{"compound": "Cs₂KInCl₆", "space_group": "R3̄, no. 148", "method": "Hartree-Fock", "remark": "doubtful: the cell and its end members may not have kept one structure", "energy relative to the composition-weighted average of K₃InCl₆ and Cs₃InCl₆ in their R3̄ forms [meV atom⁻¹]": -22.56}